DFT results

F-covered Rh(111) at a coverage of 5.4 F atoms/nm², starting from the clean surface (0.75 nm² cell) was studied in r2SCAN+rVV10 (remark: from a provisional projection; r2SCAN+rVV10's magnetism here may be an artefact), where its average back-bond ICOHP to Rh before surface modification (bonds that stay intact, surface Rh that receives 1 added F) equals -1.27 eV and its avg. ICOHP (Rh–Rh back bonds, intact), after modification, surface Rh bound to 1 added F equals -1.19 eV.